the aqueous cleavage of the Si-O bond of SiF3-OSiH3 (a cluster model of SiO2) by water, 3 further explicit waters, in pure water, associative path by LC-ωPBE-D3(BJ)/SMD//B3LYP-D4 (remark: this method missed its lab check; in ωB97M-V/SMD it lies below a neighboring minimum, so is no barrier from that side) => Gibbs free energy change from the isolated reactants to the second transition state (hydrogen transfer) at 25 °C 5.0 kJ mol⁻¹
HF2⁻-induced splitting of Si(NH2)3-N(CH3)SiH3 (SiCN model cluster) at its Si–N bond under aqueous conditions, associative pathway, 3 additional explicit waters, etchant concentration 1 mol/L by ωB97M-V/SMD//B3LYP-D4 (remark: this method missed its lab check; in ωB97M-V/SMD it lies below a neighboring minimum, so is no barrier from that side) => Gibbs free energy change from the isolated reactants to the second transition state (hydrogen transfer) at 25 °C 39.8 kJ mol⁻¹, G(TS3, H transfer) − G(isolated reactants) at 25 °C 42.2 kJ mol⁻¹
aqueous cleavage of the Si-O bond of Si(OH)3-OH by HF2⁻ with NH4⁺, 3 extra explicit H2O, [preassociated etchant] = 1 M, associative mechanism by r2SCAN-D4/SMD//B3LYP-D4 (remark: this method missed its lab check; in ωB97M-V/SMD it lies below a neighboring minimum, so is no barrier from that side) => Gibbs free energy change from the isolated reactants to the second transition state (hydrogen transfer) at 25 °C 24.5 kJ mol⁻¹
aqueous cleavage of the Si-O bond of Si((CH2)3NH2)(OH)2-OSiH3 (a cluster model of a low-k film or a silane's monolayer) by water, associative reaction in pure water with 3 more waters included explicitly by r2SCAN-D4/SMD//B3LYP-D4 (remark: this method missed its lab check; in ωB97M-V/SMD it lies below a neighboring minimum, so is no barrier from that side) => Gibbs free energy change from the isolated reactants to the second transition state (hydrogen transfer) at 25 °C 52.6 kJ mol⁻¹
scission of the Si-N bond of Si(NH2)3-NHSiH3 (a Si3N4 model cluster) by HF2⁻ in aqueous solution, associative pathway, 3 additional explicit waters, etchant concentration 1 mol/L by PBE0-D3(BJ)/SMD//B3LYP-D4 (remark: this method missed its lab check; in ωB97M-V/SMD it lies below a neighboring minimum, so is no barrier from that side) => Gibbs free energy change from the isolated reactants to the second transition state (hydrogen transfer) at 25 °C 27.4 kJ mol⁻¹
H3O⁺-assisted cleavage of the Sn–O bond by HF in water for the Sn(OH)2F-OSn(OH)3 cluster model of SnO2, microsolvated by 3 additional H2O, c(preassociated etchant) = 1 mol/L, entering ligand first adds to the metal center by PBE0-D3(BJ)/SMD//B3LYP-D4 (remark: this method missed its lab check; in ωB97M-V/SMD it lies below a neighboring minimum, so is no barrier from that side; includes the metal's uptake of water; the metal may hold too few waters; forms with a further bridge, which can be much lower, were left out) => ΔG(TS2, 2 H transfers) vs. separated reactants at 25 °C -84.6 kJ mol⁻¹
aqueous-phase Si–O bond scission in the SiO2 cluster model Si(OSiH3)2(OH)-OSiH3 by HF in the presence of H3PO4, 3 extra explicit H2O, [preassociated etchant] = 1 M, associative mechanism by ωB97M-V/SMD//B3LYP-D4 (remark: this method missed its lab check; in ωB97M-V/SMD it lies below a neighboring minimum, so is no barrier from that side) => Gibbs free energy change from the isolated reactants to the second transition state (hydrogen transfer) at 25 °C 44.8 kJ mol⁻¹
the aqueous cleavage of the Si-H bond of SiH(SiH3)2-H (a cluster model of silicon) by two HF, 3 further explicit waters, etchant at 1 mol/L, its parts already together, associative path by PBE0-D3(BJ)/SMD//B3LYP-D4 (remark: this method missed its lab check; in ωB97M-V/SMD it lies below a neighboring minimum, so is no barrier from that side) => free energy of the second transition state (Si–H bond breaking and hydrogen transfer) with respect to the isolated reactants at 25 °C 87.9 kJ mol⁻¹
rupture of the Si–N linkage of Si(OH)3–NHSiH3 (a molecular model of silicon nitride) on reaction with the F⁻ ion in water, 1 further explicit water, etchant at 1 mol/L, associative path by DLPNO-CCSD(T)/CBS//B3LYP-D4 plus ωB97M-V/SMD solvation (remark: this method missed its lab check; in ωB97M-V/SMD it lies below a neighboring minimum, so is no barrier from that side; with so few waters the separated reactants lie too high, so the etchant seems too reactive) => Gibbs free energy change from the isolated reactants to the second transition state (hydrogen transfer) at 25 °C 31.7 kJ mol⁻¹, ΔG(TS3, Si–N cleavage + H transfer) vs. separated reactants at 25 °C 30.5 kJ mol⁻¹
aqueous cleavage of the Si-As bond of Si(OH)3-AsH2 (a cluster model of arsenic-doped silicon) by OH⁻, associative pathway, 3 additional explicit waters, etchant concentration 1 mol/L by LC-ωPBE-D3(BJ)/SMD//B3LYP-D4 (remark: this method missed its lab check; in ωB97M-V/SMD it lies below a neighboring minimum, so is no barrier from that side) => G(TS2) − G(separated reactants) for the Si–As bond-breaking step at 25 °C 8.1 kJ mol⁻¹
Si–O bond-breaking reaction of the SiO2 model cluster Si(OSiH3)3-OH with HF and AcOH in water, 3 extra explicit H2O, [preassociated etchant] = 1 M, associative mechanism by r2SCAN-D4/SMD//B3LYP-D4 (remark: this method missed its lab check; in ωB97M-V/SMD it lies below a neighboring minimum, so is no barrier from that side) => Gibbs free energy change from the isolated reactants to the second transition state (hydrogen transfer) at 25 °C 30.1 kJ mol⁻¹
F⁻-mediated splitting of SiH3-GeH3 (SiGe model cluster) at its Si–Ge bond under aqueous conditions, associative pathway, 3 additional explicit waters, etchant concentration 1 mol/L by LC-ωPBE-D3(BJ)/SMD//B3LYP-D4 (remark: this method missed its lab check; no saddle was found, so a constrained structure stands in for it; in ωB97M-V/SMD it lies below a neighboring minimum, so is no barrier from that side) => G(TS2) − G(separated reactants) for the Si–Ge bond-breaking step at 25 °C 83.1 kJ mol⁻¹
neutral hydrolysis of the Si-N bond in the silicon oxynitride cluster model Si(OSiH3)2(OH)-NHSiH3 in water, associative reaction in pure water with 3 more waters included explicitly by ωB97M-V/C-PCM//B3LYP-D4 (remark: this method missed its lab check; in ωB97M-V/SMD it lies below a neighboring minimum, so is no barrier from that side) => Gibbs free energy change from the isolated reactants to the second transition state (hydrogen transfer) at 25 °C 85.5 kJ mol⁻¹, G(TS3, H transfer) − G(isolated reactants) at 25 °C 85.3 kJ mol⁻¹, G(TS4) − G(separated reactants) for Si-N cleavage at 25 °C 24.0 kJ mol⁻¹
aqueous Si(SiH3)3–Cl + F⁻ reaction (Si–Cl scission, cluster model of Si after halogen etching), associative pathway, 3 additional explicit waters, etchant concentration 1 mol/L by DLPNO-CCSD(T)/CBS//B3LYP-D4 plus ωB97M-V/SMD solvation (remark: this method missed its lab check; no saddle was found, so a constrained structure stands in for it) => G(TS2) − G(separated reactants) for the Si–Cl bond-breaking step at 25 °C 27.5 kJ mol⁻¹
Si–Cl bond cleavage in SiCl2(OH)-Cl via acid hydrolysis with H3O⁺ in water, associative pathway, 3 additional explicit waters, etchant concentration 1 mol/L by r2SCAN-D4/SMD//B3LYP-D4 (remark: this method missed its lab check; in ωB97M-V/SMD it lies below a neighboring minimum, so is no barrier from that side; probably too high, as the hydronium must stay beside the bond) => Gibbs free energy change from the isolated reactants to the second transition state (hydrogen transfer) at 25 °C 58.0 kJ mol⁻¹
silicon–nitrogen bond rupture in a cluster model of polysilazane or hydrogen-rich nitride, SiH2(NH2)-NHSiH3, through acid hydrolysis with the H3O⁺ ion in aqueous media, associative pathway, 3 additional explicit waters, etchant concentration 1 mol/L by LC-ωPBE-D3(BJ)/SMD//B3LYP-D4 (remark: this method missed its lab check; in ωB97M-V/SMD it lies below a neighboring minimum, so is no barrier from that side) => Gibbs free energy change from the isolated reactants to the second transition state (hydrogen transfer) at 25 °C -14.9 kJ mol⁻¹